{"compound": "VMo2Mn5B2", "space_group": "P4/mbm", "method": "r²SCAN", "magnetic moment at the V site [Bohr magnetons]": -1.39, "magnetic moment at the Mo site [Bohr magnetons]": -0.45, "magnetic moment at the B site [Bohr magnetons]": -0.12}
{"compound": "V4Mo3Pt", "space_group": "P4/mmm", "method": "r²SCAN", "bandgap calculated with spin–orbit coupling (SOC) [eV]": 0.00}
{"compound": "TiCuGe", "space_group": "P-62m", "method": "r²SCAN", "Ti-3d N(E_F) per eV per Ti atom": 0.14, "Cu-3d N(E_F) per eV per Cu atom": 0.010, "Ge-4s N(E_F) per eV per Ge atom": 0.001, "Ge-4p N(E_F) per eV per Ge atom": 0.009}
{"compound": "gadolinium chromite (GdCrO3)", "space_group": "Pnma", "method": "r2SCAN+U", "n(O 2p) per atom summed over filled states": 5.0, "occupied O 2p band centre relative to the VBM [eV]": -3.25}